First-principles data

According to DFT-HSE06, Si on C's site near the interface of SiO2 on the polar faces of 4H-SiC (model 3) (3.8 Å into the 4H-SiC from interface 1, the Si face, (0001), of 4H-SiC against SiO2, at a site bonded to 4 Si) (remark: one site in one model; one charge is only metastable; this method missed its lab check) has a vertical transition level for charge +2 to +1 above the VBM of 4H-SiC of 0.23 eV, an E_rel (q: +2 → +1, after the vertical transition) of 0.56 eV and a mass-weighted atomic displacement on charge capture or emission, ΔQ (+2/+1) of 2.3 amu^½ Å.